Computed values

[phonons alone in r2SCAN, at 300 K] tetragonal Mo₅GeB₂ in I4/mcm: mean free path of electrons at 300 K in r2SCAN = 2.6 nm
[phonons alone in r2SCAN, at 300 K] ScZr4B4C3 in P-3m1: mean free path of electrons at 300 K in r2SCAN = 14.7 nm
[phonons alone in r2SCAN, at 300 K] TiV4B6 in Cmmm: mean free path of electrons at 300 K in r2SCAN = 16.1 nm
[phonons alone in r2SCAN, at 300 K] SmGaSb2 in C2221: mean free path of electrons at 300 K in r2SCAN = 11.1 nm
[phonons alone in r2SCAN, at 300 K] Li3B2C6 in Fmm2: mean free path of electrons at 300 K in r2SCAN = 24.5 nm
[phonons alone in r2SCAN, at 300 K] tetragonal Ti₅CN₄ in I4/m: mean free path of electrons at 300 K in r2SCAN = 4.8 nm
[phonons alone in r2SCAN, at 300 K] trigonal MgCu₆Zn₅ in P3̄m1: mean free path of electrons at 300 K in r2SCAN = 16.2 nm
[phonons alone in r2SCAN, at 300 K] rhombohedral ordered Hf₀.₅Ti₁.₅B₂C in R3m: mean free path of electrons at 300 K in r2SCAN = 37.5 nm
[phonons alone in r2SCAN, at 300 K] orthorhombic Pt₄ZnSi₃ in Pmn2₁: mean free path of electrons at 300 K in r2SCAN = 7.9 nm
[phonons alone in r2SCAN, at 300 K] tetragonal TiNbBi₂ in P4mm: mean free path of electrons at 300 K in r2SCAN = 16.3 nm
[phonons alone in r2SCAN, at 300 K] rhombohedral Nb₄C₃O₂ in R3̄m: mean free path of electrons at 300 K in r2SCAN = 1.4 nm
[phonons alone in r2SCAN, at 300 K] orthorhombic DyAlB₄ in Cmmm: mean free path of electrons at 300 K in r2SCAN = 24.0 nm
[phonons alone in r2SCAN, at 300 K] tetragonal ScCuAl₄ in P4/mmm: mean free path of electrons at 300 K in r2SCAN = 17.9 nm
[phonons alone in r2SCAN, at 300 K] PtSi2 in Fm-3m: mean free path of electrons at 300 K in r2SCAN = 9.1 nm
[phonons alone in r2SCAN, at 300 K] tetragonal SrRhGa₂Al₄ in P4/mmm: mean free path of electrons at 300 K in r2SCAN = 13.3 nm
[phonons alone in r2SCAN, at 300 K] hexagonal LiCuSi in P6₃/mmc: mean free path of electrons at 300 K in r2SCAN = 7.5 nm